DFT results

Q: What does DFT-r2SCAN give for a Cl_B center in T2-V₅B₂Si (doped with 12.5% chlorine)?
A: The density of states within about 0.4 eV of the Fermi energy is 0.382 states/eV per atom.